Calculated properties

When the (110) facet of tetragonal Ti₈Ta (I4/mmm) (6.1 Å slab) is calculated with optPBE-vdW (remark: doubtful: it includes the strain energy of another functional's geometry), the surface energy σ is 1.68 J/m^2.
When the (101̄0) facet of hexagonal Zr₆GaBi₂ (P6̄2m) (19.9 Å slab) is calculated with HSE06 hybrid DFT (remark: doubtful: it includes the strain energy of another functional's geometry), the surface energy σ is 1.52 J/m^2.
When the (110) facet of monoclinic Au₂Ag₇Ga₂ (C2/m) (4.6 Å slab) is calculated with GGA-PBEsol, the surface energy σ is 0.96 J/m^2.
When the (001) facet of tetragonal PtCu₆ (I4/mmm) (11.4 Å slab) is calculated with HSE06 hybrid DFT (remark: doubtful: it includes the strain energy of another functional's geometry), the surface energy σ is 1.41 J/m^2.